First-principles data

At the DFT (LDA) level, SrCuSeF [P4/nmm] (on the lattice of SrCuSF) (remark: doubtful) shows a reciprocal of the direction-averaged inverse hole effective mass of 0.573 m_0.

At the rVV10 level, C4H5N2O3P [P21/c] (at 2 GPa) (remark: doubtful) shows a reciprocal of the direction-averaged inverse hole effective mass of 2.235 m_0.

At the DFT (PBEsol) level, CaLa2SiO6 [R-3] shows a reciprocal of the direction-averaged inverse hole effective mass of 1.439 m_0, a Hill-averaged shear modulus G_H of 55.98 GPa, a Young's modulus (Voigt–Reuss–Hill average) of 149.8 GPa, an elastic stiffness c11 of 251.9 GPa and an elastic stiffness c12 of 106.5 GPa.

According to mBJ, AlInSb₂ [No. 160] ((0001) biaxial strain, ε = -2%) has a reciprocal of the direction-averaged inverse hole effective mass of 0.165 m_0.

According to DFT (PBEsol), ilmenite-type SnCaO₃ ([0001], [11̄00] shear strain component = +0.75%) (remark: doubtful) has a reciprocal of the direction-averaged inverse hole effective mass of 2.147 m_0.

At the rVV10 level, C₁₄H₁₄Cl₂N₂O₄Pt [No. 15] (pressurized to 6 GPa) (remark: doubtful) shows a reciprocal of the direction-averaged inverse hole effective mass of 3.453 m_0.

According to optPBE-vdW, SiH₄ [No. 217] (under biaxial strain of -2.4% in the (111) plane, other dimensions fixed) (remark: doubtful) has a reciprocal of the direction-averaged inverse hole effective mass of 1.425 m_0.

According to vdW-DF2, S [No. 63] (pressurized to 4.5 GPa) (remark: doubtful) has a reciprocal of the direction-averaged inverse hole effective mass of 0.446 m_0.

According to rVV10, C₈H₉NOS [No. 2] (pressurized to 4.5 GPa) has a reciprocal of the direction-averaged inverse hole effective mass of 1.866 m_0.

At the DFT (PBEsol) level, TlC₄O₂F₂ [No. 2] (remark: doubtful) shows a reciprocal of the direction-averaged inverse hole effective mass of 2.873 m_0.

According to DFT (PBEsol), CrLaS₃ [No. 148] has a reciprocal of the direction-averaged inverse hole effective mass of 0.188 m_0 and a max. atomic spin moment m_s of 2.633 μ_B.

At the DFT (r2SCAN) level, TiHfPb₂O₆ [No. 123] shows a reciprocal of the direction-averaged inverse hole effective mass of 0.467 m_0 and a median ħω of optical transitions of 6.197 eV.

According to r2SCAN+rVV10+SOC, C₁₀H₁₀F₆IN₂P [No. 12] has a reciprocal of the direction-averaged inverse hole effective mass of 1.936 m_0.

At the DFT (r2SCAN) level, CdBH₅ [No. 15] ((001) biaxial strain, ε = -1.5%) shows a reciprocal of the direction-averaged inverse hole effective mass of 0.899 m_0.

At the r2SCAN+D3(BJ) level, BiSeI [P21/m] (+1% biaxial strain in the (100) plane) shows a reciprocal of the direction-averaged inverse hole effective mass of 3.177 m_0, an elastic strain energy of 0.851 meV atom⁻¹ and an average in-plane normal stress (+ tensile, − compressive) of 0.381 GPa.

At the DFT (r2SCAN) level, Li₂Ba₂SbBi [No. 187] ([0001], [112̄0] shear strain component = +4.5%) shows a reciprocal of the direction-averaged inverse hole effective mass of 0.239 m_0, an elastic strain energy of 5.455 meV atom⁻¹ and a shearing stress of 1.162 GPa.